formula & symmetry & theory & real part ε$_1$ of the complex permittivity for 633 nm light & ε″(633 nm) \\
\hline
Ru2 Si1 Zr1 & No. 63 & r2SCAN meta-GGA & 13 & 28 \\
Au3 Hf1 Pd4 & No. 123 & r2SCAN meta-GGA & 3.4 & 39 \\
Cu1 Sb1 Ti1 & No. 139 & r2SCAN meta-GGA & 4.3 & 16 \\
ScAg2Al & Fm-3m & r2SCAN meta-GGA & -5.9 & 15 \\
Pd9 Ta2 Zn1 & No. 123 & r2SCAN meta-GGA & 14 & 40 \\
Ir2ZnIn4 & R-3m & r2SCAN meta-GGA & -5.7 & 17 \\
Ga2 Ir1 Li2 Nb2 Os1 & No. 115 & r2SCAN meta-GGA & 14 & 21 \\
Cu4 Si2 Sr1 & No. 140 & r2SCAN meta-GGA & 2.2 & 10 \\